Calculated properties

compound & system & theory & remark & result \\
\hline
SiH4 adsorbed on Si-terminated CoSi2(111) precovered with 1.3 iPr-amd per nm² & 1.49 nm² cell, iPr-amd: N,N'-diisopropylacetamidinate & RPBE//rev-vdW-DF2 & the same calculation in rev-vdW-DF2 missed its lab check on clean surfaces & adsorption energy (negative if bound) 0.18 eV \\
near-interfacial V_O defect containing 2 added H atoms, a-ZrO2 on a-Al2O3 & 0.1 Å into the a-Al2O3 from interface 1 & DFT (r2SCAN) & one site in one model; the defect moves or rebonds away from this site; a lower structure may be missing; the passivant doesn't stay bonded at the defect; its depth differs with its charge; not checked against measurements & binding energy (positive if bound) relative to 2 separate atoms of interstitial H 5.8 Å into the amorphous ZrO2 (Fermi level at the VBM of amorphous ZrO2) -1.65 eV; binding energy (positive if bound) relative to 2 separate atoms of interstitial H 5.8 Å into the amorphous ZrO2 (Fermi level at mid-gap of amorphous ZrO2) -1.65 eV \\